Calculated properties

When the (Nb_Hf + Lu_Hf) complex in monoclinic HfO2 (charge -1, spin 1/2, about C1 symmetry, nucleus: Lu with 7 O at 2.15 to 2.34 Å, part of the defect, 3.29 Å from the atom with the most spin) is calculated with HSE06, the net spin on the atom (in its Voronoi cell) is 0.000 electrons. When an O atom (bonded to 2 In and 2 Zn at 1.97 to 2.15 Å) in amorphous mixed oxide of indium, gallium and zinc in the atomic proportions 2:1:3 (defect-free, melt-quenched sample 7) is calculated with r2SCAN with semicore states (remark: such values missed their lab check; a learned potential made the glass), the quadrupole coupling C_Q of ¹⁷O is 2.02 MHz. We ran r2SCAN+rVV10 on rescaled rev-vdW-DF2 geometries on scandium substituting for a single nickel atom 4.4 Å beneath the nickel-terminated (100) surface of delta-Ni2Si (c > a > b cell setting) (remark: the same calculation in rev-vdW-DF2 missed its lab check on pure metals; the clean slab may be magnetic) and found that its substitution energy (Sc taken from solid Sc, Ni returned to ferromagnetic solid Ni) is 0.43 eV. When the etch step *Co + *F → CoF(g) (the Co is an adatom, and takes F from the terrace) on Co(0001) at a terrace loading of 1.2 F/nm² (surface unit cell of 0.84 nm²) is calculated with r2SCAN+rVV10 (remark: not checked against measurements; the open-shell product is less sure), the overall barrier (largest rise from any state to a later one, desorption included) is 3.77 eV. We ran harmonic transition-state theory on RPBE//rev-vdW-DF2 on the reaction Ir(acac)(CO)2* → Ir(CO)2* + acac* on Ir(211) precovered with 2.2 Si per nm² (1.82 nm² cell, acac: acetylacetonate) (remark: the saddle has no imaginary mode on a rigid slab; may be too fast, as any rise to the separated fragments isn't counted) and found that its log10 of the forward rate constant in s⁻¹ (200 °C) is 9.1, its log10 of the forward rate constant in s⁻¹ (300 °C) is 10.1, its log10 of the forward rate constant in s⁻¹ (400 °C) is 10.7 and its log10 of the reaction probability per collision from the gas (300 °C) is -1.8. We ran a mean-field microkinetic model on rev-vdW-DF2 (worse than guessing on published processes) on thermal-mode ALD of Ti5Si3, step 1 Ti(C6H6)2, step 2 Si2Cl6, step 3 H2, on the Ti5Si3(0001) growth surface with both Si and Ti in the terminating layer (doses: 10 Pa for 2 s then 100 Pa for 10 s then 100 Pa for 10 s, with 5 s purges) (remark: this model missed its lab check; growth from the precursor alone may be false; the model has no sink for the precursor's carbon, so any that stays limits growth; some by-products' volatility is assumed; saturation is unsure, as dense layers rebuild the surface; no growth of Ti5Si3, with solid TiCl3 favoured; that may be false, as this functional puts deposition too far uphill; the lack of growth may be false, as a ligand can't leave in the model) and found that its net Si growth per cycle (100 °C) is 0.00 atoms/nm² and its net Ti growth per cycle (100 °C) is 0.00 atoms/nm². We ran r²SCAN on BeO in P63mc (wurtzite structure, in tension along [10-10], other stresses relaxed) and found that its strain energy (at 13.2% tensile strain) is 124.6 meV/atom, its strain energy (at 14.1% tensile strain) is 138.9 meV/atom, its strain energy (at 14.6% tensile strain) is 145.9 meV/atom, its strain energy (at 14.8% tensile strain) is 149.3 meV/atom and its strain energy (at 15% tensile strain) is 152.8 meV/atom. When B_i in hexagonal V2AlC in P6_3/mmc (p(B2H6) = p(H2) = 1 bar, assuming no compound formation) is calculated with PBEsol on rescaled r2SCAN geometries (remark: not checked against measurements), the log10 of the solubility in B atoms per host atom (100 °C) is -17.2, the log10 of the solubility in B atoms per host atom (400 °C) is -7.2 and the log10 of the solubility in B atoms per host atom (800 °C) is -2.5. We ran HSE06 on Na_In in zinc-blende InP in F-43m (charge -1, spin 1/2, about C3v symmetry, nucleus: In with 4 P at 2.55 to 2.56 Å, 4.52 Å from the atom with the most spin, mean of 3 alike) (remark: the isotropic part lacks core polarization) and found that its isotropic ¹¹⁵In hyperfine coupling a is -15.2 MHz and its axial ¹¹⁵In hyperfine coupling b (A∥ = a + 2b) is -0.43 MHz. When the (Ta_Hf + Mg_Hf) complex in ordered Hf0.5Zr0.5O2 in Pc (polar orthorhombic phase, Hf and Zr in alternate (001) planes, charge 0, spin 1/2, about C1 symmetry, nucleus: Ta with 7 O at 1.87 to 2.26 Å, part of the defect, 3.76 Å from the atom with the most spin) is calculated with DD-PBE0 on HSE06 geometries (remark: transition-metal guests' couplings missed their lab check; the PAW potential made test molecules' isotropic parts too large; the isotropic part lacks core polarization), the isotropic ¹⁸¹Ta hyperfine coupling a is -3.12 MHz. We ran r2SCAN on HSE06 geometries on the (Vac_Al + Ge_Al) complex in wurtzite AlN in P6_3mc (charge -1, spin 1/2, about Cs symmetry, nucleus: N with 3 Al at 1.87 Å, with the most spin) (remark: in a test radical the isotropic part was over 25% off the all-electron value) and found that its isotropic ¹⁴N hyperfine coupling a is 47.8 MHz and its axial ¹⁴N hyperfine coupling b (A∥ = a + 2b) is 34.2 MHz. When ethylcyclopentadienyl elimination from surface-bound Al(N(CH3)2)2(EtCp) to Al(N(CH3)2)2* + EtCp* on the Al/Ir-terminated (110) surface of IrAl is calculated with rev-vdW-DF2 (remark: this method missed its lab check; an adsorbate's ring lies on the surface, and has nearly left its metal), the activation barrier from the adsorbed reactant is 0.69 eV. When an O atom (neighbours Ga at 1.82 Å (which has 4 O), Zn at 1.91 Å (4 O), Zn at 2.04 Å (4 O)) in amorphous Ga-Zn oxide (Ga:Zn = 1:1) (defect-free, quenched sample 7) is calculated with HSE06 ΔSCF on r2SCAN geometries (remark: not checked against measurements; a learned potential made the glass), the core-level O 1s binding-energy shift (relative to its element's mean in the defect-free film) is -0.50 eV. We ran r2SCAN on HSE06 geometries on the (Y_Zr + Ge_Zr) complex in baddeleyite (ZrO2) (charge 0, spin 1/2, about C1 symmetry, nucleus: Zr with 7 O at 2.02 to 2.36 Å, 2.12 Å from the atom with the most spin) (remark: a lower, rearranged state exists) and found that its quadrupole coupling eQVzz/h of ⁹¹Zr is -40.1 MHz and its net spin on the atom (in its Voronoi cell) is -0.016 electrons. When an O atom (bonded to 1 In and 3 Zn; 3.16 Å from the defect) at an O vacancy holding two H (charge 0; as one H on metal and a hydroxyl; the missing O was bonded to 2 In and 1 Ga; nearest metals Ga at 1.9 Å, In at 2.3 Å, In at 2.5 Å, Zn at 3.2 Å and Zn at 3.8 Å) in amorphous mixed oxide of indium, gallium and zinc in the atomic proportions 5:1:6 is calculated with HSE06 on r2SCAN geometries (remark: such values missed their lab check; a learned potential made the glass; it may ionize in a larger cell), the quadrupole coupling C_Q of ¹⁷O is -3.11 MHz. When the (N_O + F_O) complex in α-Al2O3 in R-3c (charge +1, spin 1/2, about C1 symmetry, nucleus: Al with 5 O at 1.87 to 1.99 Å and 1 N at 1.93 Å, 1.93 Å from the atom with the most spin) is calculated with PBEsol on HSE06 geometries (remark: the isotropic part lacks core polarization), the isotropic ²⁷Al hyperfine coupling a is -12.9 MHz and the axial ²⁷Al hyperfine coupling b (A∥ = a + 2b) is 1.93 MHz. When GaN(10-10), with one OH on each top Ga and one H on each top N, after replacing 2.0 OH per nm² by F (0.99 nm² cell) is calculated with HSE06//r2SCAN+rVV10, the highest occupied level of the slab's upper half (relative to vacuum) is -7.58 eV and the lowest unoccupied level of the slab's upper half (relative to vacuum) is -3.75 eV. When hexagonal TiB2(0001) in P6/mmm (AlB2-type structure, 16.1 Å slab relaxed in a 1×1 surface cell, cleaved between planes 1.61 Å apart, Ti-terminated on one side and B-terminated on the other, on the B-terminated face, for the Ti atom 1.50 Å below the topmost atom) is calculated with r²SCAN (remark: r2SCAN probably overstates the clean faces' magnetism), the outward displacement from the bulk site is 0.05 Å, the lateral displacement from the bulk site is 0.00 Å, the Bader charge is 1.56 e, the shortest Ti-B distance is 2.303 Å and the atomic magnetic moment is 0.00 μB. We ran RPBE on Ru substituting for Sc at the coincidence interface of Al3Sc(111) with Ta-terminated WC-type TaN(0001) (one solute atom per 0.87 nm², matched at 1:4 surface cells, rotated by 0°, TaN strained by -1.6% and -1.6%) (remark: not checked against measurements; an idealized interface, with no sites tried inside the TaN) and found that its segregation energy from a substitutional site in bulk Al3Sc (negative if bound) (most stable site) is -0.85 eV. We ran r²SCAN on Hf on Si's site next to S on O's site in α-quartz SiO2 in P3221 (in its lowest form at each charge) (remark: not checked against measurements) and found that its relaxation volume (charge 0) is 40.6 Å³, its slope of the formation energy with tensile biaxial strain in the (001) plane (charge 0) is -176 meV/%, its slope of the formation energy with tensile strain under uniaxial stress along [100] (charge 0, minimum over orientations) is -119 meV/% and its slope of the formation energy with tensile strain under uniaxial stress along [100] (charge 0, maximum over orientations) is 9 meV/%. We ran rev-vdW-DF2 on the band of the Si-Si stretch of SiH bonded to two Cl and Si (mixed with the symmetric Si-Cl stretch of Cl bonded to Si; motion of the slab's own bonds; one mode per cell) at the reacting site after the step SiH2Cl2(g) → SiHCl2* + H* (at two neighbouring top atoms (bare Si and bare Si)) on otherwise H-terminated Si(111) (1.2 nm² supercell) (remark: the product may have lower forms) and found that its mean length of the stretching bonds is 2.350 Å. We ran r2SCAN+rVV10//rev-vdW-DF2 on the reaction Hf(NH)F3* + H* → Hf(NH)F2* + HF* on Hf/N-terminated HfN(100) (remark: the same calculation in rev-vdW-DF2 missed its lab check; freeing the products takes more than this barrier; a much lower path may exist; no saddle, and the path may rise further; a reactant or product has no intact minimum) and found that its energy of the proposed path's top above the separately adsorbed reactants is 3.45 eV. When Sc_Hf in tetragonal HfSiO4 in I4_1/amd (charge 0, spin 1/2, about C1 symmetry, nucleus: Hf with 8 O at 2.07 to 2.30 Å, 2.16 Å from the atom with the most spin) is calculated with DD-PBE0 on HSE06 geometries (remark: a lower, rearranged state exists; the isotropic part lacks core polarization), the isotropic ¹⁷⁷Hf hyperfine coupling a is -17.7 MHz and the axial ¹⁷⁷Hf hyperfine coupling b (A∥ = a + 2b) is -0.66 MHz. When antimony interstitial in amorphous Si3N4 (charge state 0, averaged over the lowest-energy site in each cell) is calculated with PBEsol on r2SCAN geometries (remark: not checked against measurements; a learned potential made the glass; charge or spin leaves the guest in some cells; the guest binds to a flaw of the glass in some cells; this method may prefer other sites), the solution energy (against bulk Sb) is 2.76 eV and the solution energy (against a free Sb atom) is -0.34 eV.